crystal; symmetry; system; functional; remark; magnetic moment per atom [μB/atom]
K₃ReH₆; Fm3̄m; -; hybrid DFT (HSE06); -; 0.20
(110) WFePt₂ surface; P4/mmm; 7.7 Å film; DFT-PBEsol; -; 0.81
Mn2Ge; P63/mmc; (10-10) surface, 7.1 Å film; HISS; -; 2.59
(112̄0) IrCo₂ surface; P6̄m2; 5.2 Å film; DFT (r2SCAN); not the ground state; 1.55